{"compound": "RuSc6Se2", "space_group": "P-62m, No. 189", "method": "PBEsol+DMFT", "max. long-lived d moment (PM state) [Bohr magnetons]": 0.062, "maximum instantaneous local moment of a d shell [Bohr magnetons]": 1.477, "quasiparticle mass renormalization": 1.013}